Calculated properties

Q: What does DFT (r2SCAN) give for the (111) facet of Ru₂TiSc (Fm3̄m) (terminated by a half layer of Sc over Ru)?
A: The work function is 3.5 eV.

Q: What does r2SCAN+rVV10 give for Hg(NO3)I (Pnma)?
A: The exfoliation energy is 12.7 meV/Å², the exfoliation energy is 40 meV/atom and the layer ionisation energy is 6.85 eV.

Q: What does DFT (r2SCAN) give for the (011) facet of SnAg₃ (Imm2) (terminated by Ag over Ag and Sn)?
A: The work function is 4.4 eV.

Task: estimate the r2SCAN with HSE06 band edges result for F on O's site in MgSn(BO3)2 (R-3) (in the growth that favours it most).
Answer: formation energy with Fermi level at valence band top (charge +1) -2.04 eV, formation energy with Fermi level at valence band top (charge 0) 2.57 eV and formation energy with Fermi level at valence band top (charge -1) 7.24 eV